Simulation summary

r²SCAN on HSE06 geometries gives a pair made of tantalum incorporated on the tin sublattice and zinc incorporated on the tin sublattice in rutile SnO₂ (charge 0, spin 1/2, about Cs symmetry, nucleus: Sn with 6 O at 2.01 to 2.14 Å, 2.14 Å from the atom with the most spin) (remark: the isotropic part lacks core polarization) an isotropic ¹¹⁹Sn hyperfine coupling a of 151 MHz and an axial ¹¹⁹Sn hyperfine coupling b (A∥ = a + 2b) of 5.31 MHz.